K2PtCl6-type potassium hexahydridosilicate
functional: DFT (r2SCAN)
mass density: 1.60 g/cm3
E_compound − E_competing phases: -84 meV per atom
E_coh: 2.52 eV atom⁻¹

F₂Te₃Zr₂ in #187
functional: r²SCAN+rVV10
mass density: 6.12 g/cm3
E_compound − E_competing phases: 211 meV per atom
E_coh: 4.96 eV atom⁻¹

takedaite (calcium orthoborate)
functional: DFT (r2SCAN)
net magnetic moment μ: 0.00 μB per atom

F₈TeTi in #4
functional: r²SCAN+rVV10
net magnetic moment μ: 0.00 μB per atom

Al₆N₃O in #1
functional: DFT (r2SCAN)
remark: the magnetic order is undecided
maximum on-site magnetic moment: 0.07 Bohr magnetons
magnetisation μ_0M: 0.09 T
unsigned degree of spin polarisation at E_F: 14 %

LuOs₂Sn in #225
functional: DFT (r2SCAN)
net magnetic moment μ: 0.00 μB per atom

Ba₂F₂₄PV₃ in #146, nonmagnetic calculation
functional: hybrid DFT (HSE06)
ΔE_f: -3.08 eV atom⁻¹

Al₂Cu₂FeLiO₆ in #166
functional: r²SCAN+U
shear modulus of elasticity: 72 GPa
elastic modulus: 188 GPa

B2O3 in Cc
functional: DFT (r2SCAN)
electronic contribution to the dielectric constant: 1.99

Sc2MnAlB2 in Cm
functional: DFT (r2SCAN)
mass density: 3.67 g/cm3
E_compound − E_competing phases: 199 meV per atom
E_coh: 5.00 eV atom⁻¹
density of states at the Fermi energy: 0.50 per eV per atom

GeIrF8 in P-31m
functional: r²SCAN+rVV10
net magnetic moment μ: 0.00 μB per atom

B₄Be₄H₂₁Li in #129
functional: DFT (r2SCAN)
K_0: 4 GPa

MgSiF₆ (magnesium hexafluorosilicate) in #201
functional: G₀W₀@r²SCAN, before the exciton
calculated G0W0 band gap without excitonic effects: 13.63 eV

Si₅Sn in #10
functional: DFT (r2SCAN)
ΔE_f: 0.05 eV atom⁻¹

Ir2AsP3 in P21
functional: r²SCAN+rVV10
ΔE_f: -0.72 eV atom⁻¹

GeMn₂Ti in #225, double counting: fixed, bands: r2scan, kelvin: 600
functional: r²SCAN+DMFT at 600 K with a fixed double counting, paramagnetic
DMFT spectral gap in the paramagnetic state: 0.0 eV
largest dynamically screened local magnetic moment along a single axis in the paramagnetic phase (DMFT): 1.07 Bohr magnetons
largest unscreened (instantaneous) local moment along one axis within DMFT: 2.22 Bohr magnetons

Ca₂O₅Y₂ in #12
functional: DFT (r2SCAN)
ΔE_f: -3.52 eV atom⁻¹

COZn₄ in #1
functional: DFT (r2SCAN)
mass density: 5.82 g/cm3
E_compound − E_competing phases: 84 meV per atom
E_coh: 3.18 eV atom⁻¹
density of states at the Fermi energy: 0.11 per eV per atom

AlPO₄ (aluminum phosphate) in #4
functional: DFT (r2SCAN)
mass density: 2.20 g/cm3
E_compound − E_competing phases: 10 meV per atom
E_coh: 5.91 eV atom⁻¹
experiment: AlPO4 (berlinite, P3121): density = 2.57 g/cm³

Hf₃N₃Y in #11
functional: DFT (r2SCAN)
ΔE_f: -1.70 eV atom⁻¹

AuCuMgO₂ in #38
functional: DFT (r2SCAN)
ΔE_f: -1.45 eV atom⁻¹

BaIn₃Mn in #221
functional: DFT (r2SCAN)
ΔE_f: -0.32 eV atom⁻¹

WOs in P-6m2
functional: DFT (r2SCAN)
mass density: 20.78 g/cm3
E_coh: 7.91 eV atom⁻¹
density of states at the Fermi energy: 0.702 per eV per atom

AlAsO₆Zn₂ in #162
functional: r²SCAN+rVV10
net magnetic moment μ: 0.00 μB per atom